DFT results

[HSE06] AgAuC6CuNa3 [#8]: formation energy = 0.30 eV atom⁻¹
[r2SCAN] ordered MgTe0.5S0.25Se0.25 [#25]: formation energy = -1.28 eV atom⁻¹
[mBEEF] AuInMg2 [#123]: formation energy = -0.42 eV atom⁻¹
[optB88-vdW] Cl6CsInK2 [#146] (remark: doubtful: it includes the strain energy of another functional's geometry): formation energy = -1.86 eV atom⁻¹
[r2SCAN+D4] KNaH4N2 [Pm]: formation energy = -0.41 eV atom⁻¹
[PET-OMat-S (machine-learned potential)] AlAsGa2P2 [#119]: formation energy = -0.45 eV atom⁻¹
[BEEF-vdW] ordered In0.5Al0.5Sb0.25As0.75 [#115]: formation energy = -0.27 eV atom⁻¹
[r2SCAN+D3(BJ)] Cl6InKNa2 [#148] (remark: doubtful: it includes the strain energy of another functional's geometry): formation energy = -1.89 eV atom⁻¹
[TPSS] Nb2Si6Ta [#21] (remark: doubtful: it includes the strain energy of another functional's geometry): formation energy = -0.60 eV atom⁻¹
[vdW-DF-C09] In2SeS [P2/m]: formation energy = -0.58 eV atom⁻¹
[WC] AlGa3In2P6 [#115]: formation energy = -0.34 eV atom⁻¹
[r2SCAN+SOC] AgBPt2 [#65] (remark: doubtful: it includes the strain energy of another functional's geometry): formation energy = -0.04 eV atom⁻¹
[PBEsol] AuCa2Pt [#38]: formation energy = -0.80 eV atom⁻¹
[LDA] Cu2YZn3 [#191]: formation energy = -0.33 eV atom⁻¹
[PET-OMat-S (machine-learned potential)] CaSSbY [#160]: formation energy = -1.53 eV atom⁻¹
[HSE06] Ba2Bi2Ca3O2 [#115]: formation energy = -1.77 eV atom⁻¹
[PET-MAD-S 1.6 (machine-learned potential)] ordered WRu3Al1.5Ga0.5 [#107]: formation energy = -0.46 eV atom⁻¹
[HSE06] Ti8Hg [I4/mmm]: formation energy = -0.02 eV atom⁻¹
[r2SCAN] FeB-type hafnium monosilicide: formation energy = -0.86 eV atom⁻¹; vs experiment: formation enthalpy -142 kJ/mol, or -0.737 eV/atom (298 K)
[LDA] Hf2CuNi [Amm2]: formation energy = -0.32 eV atom⁻¹
[TM] HfN4NbTa2 [#25]: formation energy = -1.32 eV atom⁻¹
[vdW-DF3-opt2] Y3Sc3PtSi2 [P-62m]: formation energy = -0.77 eV atom⁻¹
[MS0] AlScZr2 [#99]: formation energy = -0.23 eV atom⁻¹
[PBEsol] Mg6ZnO7 [R-3m]: formation energy = -2.62 eV atom⁻¹
[r2SCAN] Pt4Ag3 [I4/mmm]: formation energy = 0.00 eV atom⁻¹
[HSE06] ordered Ta0.5Nb0.5As0.5Sb0.5 [#25]: formation energy = -0.45 eV atom⁻¹
[LDA] Cd3N2 (cadmium nitride) [#167]: formation energy = 0.40 eV atom⁻¹; vs experiment: Cd3N2 (Sc2O3 type, Ia-3): formation enthalpy 38.6 kcal/mol, or 0.335 eV/atom (298 K)
[vdW-DF2] Sc2InN [P63/mmc] (remark: doubtful: it includes the strain energy of another functional's geometry): formation energy = -1.13 eV atom⁻¹
[r2SCAN] Se6VZr2 [#162] (remark: doubtful: it includes the strain energy of another functional's geometry): formation energy = -1.28 eV atom⁻¹
[PET-OMat-S (machine-learned potential)] AlGa2PdSr2 [#187]: formation energy = -0.51 eV atom⁻¹
[PET-OMat-S (machine-learned potential)] AuCsTe3 [#15]: formation energy = -0.46 eV atom⁻¹
[MACE-MPA-0 (machine-learned potential)] AgY6Zn [#139]: formation energy = -0.15 eV atom⁻¹